HSE06 gives BeSe4Zn3 [P-43m] a theoretical smallest direct gap of 3.05 eV and a theoretical Eg (with SOC) of 2.91 eV. r2SCAN+rVV10 gives Hg4TeSe3 [Pmn21] an elongation of the equilibrium crystal shape of 1.47, a flatness of the equilibrium crystal habit of 1.011, a surface energy weighted by Wulff facet area fractions of 0.28 J/m², a formation energy ΔEf for a 5 nm crystallite of -0.135 eV per atom and a Wadell sphericity of the Wulff polyhedron of 0.92. r2SCAN with spin-orbit coupling predicts that ZnBe3Te4 [P-43m] has an Eg (r2SCAN+SOC) of 1.92 eV. r2SCAN gives Fe2Ni5Zr2 [C2/m] a mass density of 8.28 g/cm³, an energy above the convex hull of competing phases of 36 meV per atom, a cohesive energy per atom of 5.20 eV per atom and a density of states at the Fermi level of 0.56 per eV per atom.